DFT results

When the etch step (*Ge)(*GeF)GeF2 + HCl(g) → (*Ge)GeClF2 + *GeHF (HCl breaking the Ge-Ge chain bond; once the site has reacted with 1 F2) on Ge(110), with one F on each top Ge atom (1.36 nm² cell) is calculated with rev-vdW-DF2//r²SCAN+rVV10 (remark: r2SCAN+rVV10 missed its lab check on barriers), the forward barrier from the adsorbed state is 0.94 eV, the relative TS energy (separated reactants = 0) is 0.59 eV and the reverse barrier is 0.82 eV.

We ran RPBE//r²SCAN+rVV10 on the etch step (*O)3Si(OH) + HF(g) + H2O(g) → (*O)3SiF + H2O(g) + H2O(g) (HF replacing OH, with H2O as the proton's relay) on hydroxylated α-cristobalite SiO$_{2}$(101) surface with a single-silanol density of 4.9 OH/nm² (lateral cell area of 1.63 nm²) (remark: r2SCAN+rVV10 missed its lab check on barriers; a lower path may exist) and found that its activation energy E$_{a}$, referenced to the adsorbed state is 1.11 eV, its transition-state energy vs. reactants at infinite separation is 0.40 eV, its backward barrier from the adsorbed product state is 1.36 eV and its maximum energy climb along the path through desorption, from any state to a later one is 1.11 eV.

We ran ωB97M-V//r²SCAN+rVV10 on the reaction H2O → OH* + H* (dissociative adsorption) on bare InAs(110) surface (1.57 nm² slab cell) (remark: r2SCAN+rVV10 missed its lab check on barriers) and found that its E$_{a}$ (relative to the adsorbed state) is 1.74 eV, its saddle-point energy relative to the separated reactants is 0.90 eV and its reverse barrier is 0.66 eV.

We ran rev-vdW-DF2//r²SCAN+rVV10 on the ligand transfer F* + B(OCH3)3 → OCH3* + BF(OCH3)2, which hands OCH3 to a top Ga atom (originally bonded to 3 F and 2 O) on fluorinated (010)-oriented beta-phase Ga$_{2}$O$_{3}$, fluorine areal density 11.6×10¹⁴ cm⁻² (lateral cell area of 1.37 nm²) (remark: r2SCAN+rVV10 missed its lab check on barriers; a higher saddle may lie on the way; a lower path may exist; the saddle may be that of another motion; the surface is metastable, as it has a lower form) and found that its activation energy E$_{a}$, referenced to the adsorbed state is 1.51 eV, its transition-state energy vs. reactants at infinite separation is -0.12 eV, its backward barrier from the adsorbed product state is 0.11 eV and its maximum energy climb along the path through desorption, from any state to a later one is 1.51 eV.

When the reaction Ta-O + H2S → Ta-SH + H-O of one molecule with one Ta-O bond in Ta$_{2}$O$_{5}$ with an amorphous structure (for the bond with the lowest-energy transition state found) is calculated with r²SCAN+rVV10 (remark: barely checked against measurements; a learned potential made the glass; probably about 0.2 eV too low, to judge by coupled cluster on molecules; the search is unsure in glasses with a metal; not counting bonds whose product is barely a minimum; the attacked bond doesn't fully break; a higher saddle may lie on the way; includes the molecule's move from another atom, where it may react more easily), the transition-state energy above the molecule's lowest state beside the bond is 0.75 eV.

When the etch step (*N)2(*NH)SiCl + HF(g) → (*N)(*NH)SiClF + *NH (HF breaking the Si-N back bond (to *N)) on β-Si$_{3}$N$_{4}$(0001) slab covered with 6.0 Cl/nm² and 6.0 NH/nm² (periodic slab with a lateral area of 1.50 nm²) is calculated with HSE06-D3(BJ)//r²SCAN+rVV10 (remark: r2SCAN+rVV10 missed its lab check on barriers; a higher saddle may lie on the way), the forward barrier from the adsorbed state is 1.84 eV, the relative TS energy (separated reactants = 0) is 1.68 eV and the reverse barrier is 1.45 eV.

When the reaction Si3H8(g) → Si2H5* + SiH3* (dissociative adsorption; Si2H5 goes to the Ge atom and SiH3 to the Sn atom) at neighbouring atoms of two dimers in one row (bare Ge and bare Sn) on otherwise H-covered Ge(001)-2×1 (2.56 nm² cell) is calculated with HSE06-D3(BJ)//r²SCAN+rVV10 (remark: r2SCAN+rVV10 missed its lab check on barriers; a lower path may exist), the E$_{a}$ (relative to the adsorbed state) is 0.56 eV, the saddle-point energy relative to the separated reactants is -0.32 eV, the reverse barrier is 1.95 eV and the ΔE‡_overall, largest rise from any state to a subsequent one is 0.56 eV.

When the reaction CH3* + H* → CH4(g) (recombinative desorption) at two bonded surface atoms (Ga-CH3 and Sb-H) on otherwise adsorbate-free GaAs(110) surface (1.35 nm² slab cell) is calculated with rev-vdW-DF2//r²SCAN+rVV10 (remark: r2SCAN+rVV10 missed its lab check on barriers), the activation energy E$_{a}$ is 1.14 eV and the backward barrier from the adsorbed products is 1.86 eV.

We ran RPBE//r²SCAN+rVV10 on the etch step H2O2(g) → H2O (near the surface, with no covalent bond to it) + O (on the site's neighbour Ge and a further Ge), with the surface's Ge-Ge parted (the first reaction of H2O2 near the Si-Ge back bond of (*Ge)(*GeH)(*Si)SiH) on Si$_{0.5}$Ge$_{0.5}$(100)-2×1 with one H saturating the dangling bond of each dimer atom (near the site: one Ge that starts bonded to Si at 2.40, Ge at 2.43, Ge at 2.45 and Ge at 2.45 Å, 1.22 nm² cell) (remark: r2SCAN+rVV10 missed its lab check on barriers; another bond may react more easily; one random arrangement of the alloy) and found that its forward barrier from the adsorbed state is 0.72 eV, its relative TS energy (separated reactants = 0) is 0.81 eV and its effective activation energy E$_{a}$,eff (greatest rise from any state to any later state) is 0.81 eV.

We ran r²SCAN on r²SCAN+rVV10 geometries on the reaction Ge-Se + NH3 → Ge-NH2 + H-Se of one molecule with one Ge-Se bond in amorphous GeSe (mean over 3 typical bonds) (remark: barely checked against measurements; a learned potential made the glass; probably about 0.2 eV too low, to judge by coupled cluster on molecules; many such bonds gave no path; at some sites the attacked bond doesn't fully break; a higher saddle may lie on the way; at some sites a higher saddle may lie on the way; at some sites it includes the molecule's move from another atom, where it may react more easily) and found that its transition-state energy above the molecule's lowest state beside the bond is 1.58 eV.

When the etch step (*N)(*O)2Si(NH2) + HF(g) + H2O(g) → (*O)2SiF(NH2) + *NH + H2O(g) (HF breaking the Si-N back bond, with H2O as the proton's relay) on amorphous Si2N2O with 1.7 NH2, 3.4 OH and 3.4 NH per nm² (at the Si that starts bonded to O at 1.63, O at 1.64, N at 1.71 and N at 1.72 Å, whose 1.72 Å bond breaks, 1.18 nm² cell) is calculated with rev-vdW-DF2//r²SCAN+rVV10 (remark: r2SCAN+rVV10 missed its lab check on barriers; a higher saddle may lie on the way; its edge-sharing tetrahedra may be unusually reactive; one patch of a glass that a learned potential made; one site of one small amorphous model; the surface is metastable, as it has a lower form), the forward barrier from the adsorbed state is 1.34 eV, the relative TS energy (separated reactants = 0) is -0.30 eV and the ΔE‡_rev (from an intermediate) is 0.99 eV.

We ran ωB97M-V//r²SCAN+rVV10 on the reaction O-SiH2(NEt2)* + H2O → O-SiH2(OH)* + HNEt2 (co-reactant's ligand exchange; following O-H* + SiH2(NEt2)2 → O-SiH2(NEt2)* + HNEt2; the grafted Si is bonded to one O of the surface) on hydroxylated monoclinic HfO2(-111), with 2.3 terminal OH and 2.3 bridging OH per nm² (1.31 nm² cell) (remark: r2SCAN+rVV10 missed its lab check on barriers; a higher saddle may lie on the way; the barrier may be largely the molecule's release from another site) and found that its E$_{a}$ (relative to the adsorbed state) is 0.80 eV, its saddle-point energy relative to the separated reactants is -0.48 eV, its backward barrier from an intermediate is 0.43 eV and its overall barrier height, largest energy difference between any state and a later, higher one, counting desorption is 0.90 eV.

We ran HSE06-D3(BJ)//r²SCAN+rVV10 on the ligand transfer O* + COCl2 → O-COCl* + Cl*, which hands Cl to a top Zr atom (originally bonded to 6 O) on clean m-ZrO$_{2}$($\bar{1}$11) (lateral cell area of 1.33 nm²) (remark: not checked against measurements; a lower path may exist) and found that its activation energy E$_{a}$, referenced to the adsorbed state is 0.17 eV, its transition-state energy vs. reactants at infinite separation is -0.69 eV, its reverse barrier is 2.38 eV and its max_(i<j) (E$_{j}$ − E$_{i}$) along the reaction path is 0.17 eV.

We ran RPBE//r²SCAN+rVV10 on the etch step (*Si)2SiI2 + HI(g) → (*Si)SiI3 + *SiH (HI breaking the Si-Si back bond; once the site has reacted with 1 HI) on Si(100)-(2×1), with one H on each dimer atom (1.18 nm² cell) (remark: r2SCAN+rVV10 missed its lab check on barriers) and found that its forward barrier from the adsorbed state is 1.67 eV, its relative TS energy (separated reactants = 0) is 1.70 eV, its reverse barrier is 1.84 eV and its effective activation energy E$_{a}$,eff (greatest rise from any state to any later state) is 1.70 eV.

We ran r²SCAN on r²SCAN+rVV10 geometries on the reaction Zn-O + CH3OH → Zn-OCH3 + H-O of one molecule with one Zn-O bond in InGaZnO$_{4}$ with an amorphous structure (for the bond with the lowest-energy transition state found) (remark: barely checked against measurements; a learned potential made the glass; probably about 0.2 eV too low, to judge by coupled cluster on molecules; the search is unsure in glasses with a metal; the molecule may have easier ways to react; a higher saddle may lie on the way; includes the molecule's move from another atom, where it may react more easily) and found that its transition-state energy above the molecule's lowest state beside the bond is 0.02 eV.

When the ligand transfer O* + CF4 → O-CF3* + F*, which hands F to a top Sn atom (originally bonded to 5 O) on bare rutile SnO2(110) (1.29 nm² cell) is calculated with ωB97M-V//r²SCAN+rVV10 (remark: not checked against measurements; sensitive to the slab's thickness), the activation energy E$_{a}$, referenced to the adsorbed state is 1.98 eV, the transition-state energy vs. reactants at infinite separation is 1.50 eV, the reverse barrier is 3.64 eV and the max_(i<j) (E$_{j}$ − E$_{i}$) along the reaction path is 1.98 eV.